{"compound": "In7SnBi5", "space_group": "Cm", "method": "r2SCAN+rVV10", "nearest neighbours (In–In) [Å]": 2.91, "nearest neighbours (In–Sn) [Å]": 3.05, "nearest neighbours (Sn–Bi) [Å]": 3.06, "nearest neighbours (In–Bi) [Å]": 3.08}
{"compound": "Zn2Pd3O8", "space_group": "C2/m", "method": "r²SCAN", "nearest neighbours (Zn–O) [Å]": 1.94, "nearest neighbours (Pd–O) [Å]": 1.97}
{"compound": "TaWMo2", "space_group": "Immm", "method": "r²SCAN", "nearest neighbours (W–Mo) [Å]": 2.73, "nearest neighbours (Ta–W) [Å]": 2.77}
{"compound": "Ni2BiAs", "space_group": "Pbcm", "method": "r²SCAN", "nearest neighbours (Ni–As) [Å]": 2.38, "nearest neighbours (Ni–Bi) [Å]": 2.67}
{"compound": "Ba3Mn2PuO9", "space_group": "P-3m1", "method": "r2SCAN+U", "nearest neighbours (Mn–O) [Å]": 1.99, "nearest neighbours (Pu–O) [Å]": 2.08, "nearest neighbours (Ba–O) [Å]": 2.80}
{"compound": "ZnRuSbO6", "space_group": "P42nm", "method": "r²SCAN", "nearest neighbours (Ru–O) [Å]": 1.94, "nearest neighbours (Sb–O) [Å]": 1.98, "nearest neighbours (Zn–O) [Å]": 2.05}
{"compound": "Y6BiAs2S3", "space_group": "C2/m", "method": "r²SCAN", "nearest neighbours (Y–S) [Å]": 2.76, "nearest neighbours (Y–As) [Å]": 2.86, "nearest neighbours (Y–Bi) [Å]": 3.02}
{"compound": "Ti2Pd2Au2InAl", "space_group": "P-4m2", "method": "r²SCAN", "nearest neighbours (Pd–Al) [Å]": 2.67, "nearest neighbours (Ti–Pd) [Å]": 2.67, "nearest neighbours (Ti–Au) [Å]": 2.72, "nearest neighbours (Au–In) [Å]": 2.84}
{"compound": "Ta3VMo", "space_group": "C2/m", "method": "r²SCAN", "nearest neighbours (V–V) [Å]": 2.63, "nearest neighbours (Ta–Mo) [Å]": 2.69}
{"compound": "Rb3UNp2S6", "space_group": "C2/m", "method": "r2SCAN+rVV10", "nearest neighbours (U–S) [Å]": 2.83, "nearest neighbours (Np–S) [Å]": 2.84, "nearest neighbours (Rb–S) [Å]": 3.32}
{"compound": "Sc6RuIn2", "space_group": "P-62m", "method": "r²SCAN", "nearest neighbours (Sc–Ru) [Å]": 2.65, "nearest neighbours (Sc–In) [Å]": 3.08}
{"compound": "MgHg3Cl8", "space_group": "R-3m", "method": "r2SCAN+rVV10", "nearest neighbours (Mg–Cl) [Å]": 2.53, "nearest neighbours (Hg–Cl) [Å]": 2.65}
{"compound": "MgAg5Ga", "space_group": "P4/mmm", "method": "r²SCAN", "nearest neighbours (Ag–Ga) [Å]": 2.63, "nearest neighbours (Ag–Ag) [Å]": 2.90, "nearest neighbours (Mg–Ag) [Å]": 2.90}
{"compound": "Ti6SnBi", "space_group": "Pm-3", "method": "r²SCAN", "nearest neighbours (Ti–Ti) [Å]": 2.60, "nearest neighbours (Ti–Sn) [Å]": 2.95, "nearest neighbours (Ti–Bi) [Å]": 2.97}
{"compound": "zinc thioaluminate (ZnAl2S4)", "space_group": "I-4", "method": "r²SCAN", "nearest neighbours (Al–S) [Å]": 2.26, "nearest neighbours (Zn–S) [Å]": 2.35}
{"compound": "Eu2Re2O7", "space_group": "Ima2", "method": "r²SCAN", "nearest neighbours (Re–O) [Å]": 1.94, "nearest neighbours (Eu–O) [Å]": 2.26}
{"compound": "BaMnF4", "space_group": "I41/amd", "method": "r2SCAN+U", "nearest neighbours (Mn–F) [Å]": 1.99, "nearest neighbours (Ba–F) [Å]": 2.63}
{"compound": "C30H36S4", "space_group": "P-1", "method": "r2SCAN+rVV10", "nearest neighbours (C–H) [Å]": 1.08, "nearest neighbours (C–C) [Å]": 1.36, "nearest neighbours (C–S) [Å]": 1.71}
{"compound": "NaCaTmBr6", "space_group": "P-31c", "method": "r2SCAN+rVV10", "nearest neighbours (Tm–Br) [Å]": 2.75, "nearest neighbours (Ca–Br) [Å]": 2.87, "nearest neighbours (Na–Br) [Å]": 2.97}
{"compound": "KNiAsF6", "space_group": "P3", "method": "r2SCAN+U", "nearest neighbours (As–F) [Å]": 1.90, "nearest neighbours (Ni–F) [Å]": 1.94, "nearest neighbours (K–F) [Å]": 2.57}
{"compound": "Zn4In", "space_group": "Cmcm", "method": "r²SCAN", "nearest neighbours (Zn–Zn) [Å]": 2.60, "nearest neighbours (Zn–In) [Å]": 2.86}
{"compound": "CsTlNiI4", "space_group": "P21/m", "method": "r2SCAN+U+rVV10", "nearest neighbours (Ni–I) [Å]": 2.57, "nearest neighbours (Tl–I) [Å]": 3.54, "nearest neighbours (Cs–I) [Å]": 3.78}
{"compound": "LaCrAl11", "space_group": "C2/m", "method": "r²SCAN", "nearest neighbours (Al–Al) [Å]": 2.63, "nearest neighbours (Cr–Al) [Å]": 2.63, "nearest neighbours (La–Al) [Å]": 3.29}
{"compound": "LaB2O4Br", "space_group": "P-1", "method": "r²SCAN", "nearest neighbours (B–O) [Å]": 1.33, "nearest neighbours (La–O) [Å]": 2.41, "nearest neighbours (B–Br) [Å]": 2.98}
{"compound": "CsMn4Cl9", "space_group": "I41/a", "method": "r2SCAN+U+rVV10", "nearest neighbours (Mn–Cl) [Å]": 2.46, "nearest neighbours (Cs–Cl) [Å]": 3.68}
{"compound": "Co2O(PO4)", "space_group": "C2/c", "method": "r2SCAN+U", "nearest neighbours (P–O) [Å]": 1.53, "nearest neighbours (Co–O) [Å]": 1.92}
{"compound": "Ba6Rh2PdAu", "space_group": "R3", "method": "r²SCAN", "nearest neighbours (Ba–Rh) [Å]": 3.01, "nearest neighbours (Ba–Pd) [Å]": 3.18, "nearest neighbours (Ba–Au) [Å]": 3.28}
{"compound": "Li2Cu3SbO8", "space_group": "R-3", "method": "r²SCAN", "nearest neighbours (Cu–O) [Å]": 1.84, "nearest neighbours (Sb–O) [Å]": 1.99, "nearest neighbours (Li–O) [Å]": 2.02}
{"compound": "CeMgGa", "space_group": "P-62m", "method": "r²SCAN", "nearest neighbours (Mg–Ga) [Å]": 2.90, "nearest neighbours (Ce–Ga) [Å]": 3.17}
{"compound": "Y3Te2", "space_group": "R-3m", "method": "r2SCAN+rVV10", "nearest neighbours (Y–Te) [Å]": 3.04}
{"compound": "Co5Ga6", "space_group": "Immm", "method": "r²SCAN", "nearest neighbours (Co–Ga) [Å]": 2.43}
{"compound": "NbCoGe", "space_group": "F-43m", "method": "r²SCAN", "nearest neighbours (Co–Ge) [Å]": 2.46, "nearest neighbours (Nb–Co) [Å]": 2.46}